1. Na4SiCO6 (C2), at 8 GPa: HSEsol calculated smallest direct gap 5.067 eV